Calculations on NV⁻ in diamond at (0, 0, +1.5)% strain with ΔSCF r2SCAN with transition dipole from the orbitals yield a spontaneous emission lifetime of 17.3 ns.
Calculations on OV (q = 0) in zinc-blende SiC with Ge on two cap sites and strain components (−0.5%, −0.5%, −1.5%) with ΔSCF r2SCAN with transition dipole from the orbitals yield a spontaneous emission lifetime of 27.6 ns.
Calculations on the substitutional carbon–oxygen defect (C at B(0,0), B(1,1), N(-1,-1), N(0,0), N(1,1) and O at N(-1,0)) in hexagonal boron nitride strained by (+0.8, +0.8)% with r2SCAN ΔSCF energy and orbital transition dipole, with a fixed refractive index yield a spontaneous emission lifetime of 1.80 ns.
Calculations on 3C-SiC:NV⁻ (cap Sn/Sn/Sn, strain ε = (−2%, −2%, +2%)) with ΔSCF r2SCAN with transition dipole from the orbitals yield a spontaneous emission lifetime of 50.1 ns.